crystal; space group; system; method; result
orthorhombic La3Pd4Zn4; Immm, No. 71; -; DFT-r2SCAN; "average self-force constant of La 75 N/m; average self-force constant of Pd 71 N/m; average self-force constant of Zn 75 N/m"
monoclinic MgBe2S3; Cc, No. 9; conduction electrons; HSE06 with spin–orbit coupling; "Seebeck coefficient S at T = 600 K and doping concentration 1e+18 cm⁻³ -476 uV/K; Seebeck coefficient S at T = 600 K and doping concentration 1e+19 cm⁻³ -282 uV/K; Seebeck coefficient S at T = 600 K and doping concentration 1e+20 cm⁻³ -130 uV/K"
MgPdF6; P-31c; -; DFT-r2SCAN; low-frequency dielectric constant 5.1
cubic Mn2Co21B6; Fm-3m, No. 225; -; DFT-r2SCAN; ΔH_f -0.11 eV/atom
monoclinic Na2Er2B2TeO10; P21/c, No. 14; evaluated at temperature T = 600 K; DFT-r2SCAN; "lattice thermal conductivity 1.9 W/m·K; monoisotopic lattice thermal conductivity 2.0 W/m·K; lattice thermal conductivity at a crystallite size of 100 nm 1.6 W/m·K; phonon thermal diffusivity 0.62 mm²/s; constant-volume heat capacity 3.10 MJ/(m³ K); heat-capacity-weighted relative anharmonic linewidth (% of phonon frequency) 5.3"
Ba3SnP3; P21/c; at 600 K; r2SCAN+rVV10; "heat-carrier mean free path (median) 12 nm; thermal-conductivity-weighted median phonon group velocity 1.9 km/s; median relaxation time τ of the heat carriers 4.8 ps"
hexagonal BaZnOTe; P63mc, No. 186; free holes; r2SCAN with spin–orbit coupling; "Seebeck coefficient S at T = 600 K and doping concentration 1e+18 cm⁻³ 494 uV/K; Seebeck coefficient S at T = 600 K and doping concentration 1e+19 cm⁻³ 300 uV/K; Seebeck coefficient S at T = 600 K and doping concentration 1e+20 cm⁻³ 134 uV/K; Seebeck coefficient S at T = 600 K and doping concentration 1e+21 cm⁻³ 52 uV/K"
monoclinic YSb3S6; P21/m, No. 11; conduction electrons; HSE06 with spin–orbit coupling; "(S²σ/τ)_max at T = 300 K 5.5 ×10¹⁰ W/(m K² s); (S²σ/τ)_max at T = 600 K 10 ×10¹⁰ W/(m K² s); (S²σ/τ)_max at T = 900 K 14 ×10¹⁰ W/(m K² s)"
tetragonal SmCuSb2; P4/nmm, No. 129; -; DFT-r2SCAN; "T_c (μ* = 0.10, no 4f moments) 0.41 K; T_c (μ* = 0.16, no 4f moments) 0.00 K"
tetragonal CaB2C2; I4/mcm, No. 140; -; DFT-r2SCAN; "frequency ω of the strongest infrared-active mode 1118 cm^-1; band strength A of the most intense IR absorption 10460 km/mol; total IR intensity 12199 km/mol; highest polar longitudinal optical phonon frequency 1272 cm^-1"
monoclinic Co2Al9; P21/c, No. 14; evaluated at temperature T = 600 K; DFT-r2SCAN; "cubic anharmonic force as a percentage of the harmonic force at classical thermal displacements 22; percentage contribution of four-phonon processes to the scattering of heat-carrying phonons 9; percentage of lattice thermal conductivity from wave-like tunnelling 25"
DyCuS2; Pnma; at 300 K; DFT-r2SCAN; "cutoff frequency for 50% of the phonon heat transport 37 cm^-1; cutoff frequency for 90% of the phonon heat transport 81 cm^-1"